crystal & space group & theory & ΔH$_{mix}$ relative to Sc$_{2}$SiTe (R$\bar{3}$m) and Sc$_{2}$SiSe (R$\bar{3}$m) [meV per atom] \\
\hline
Sc$_{4}$Si$_{2}$TeSe & #10 & PBEsol & 17.27 \\